Formula; Symmetry; Case; Functional; Remark; Arrhenius barrier E_act for Na diffusion at a vacancy fraction of 2% on Na sites, by MD with a DFT-corrected force field [eV]
Na4BaO3; C2/m; element: Na, temperature: 600, vacancies: 2; PET-MAD corrected by r²SCAN, by classical dynamics; the mean slope of a curved Arrhenius plot; 0.56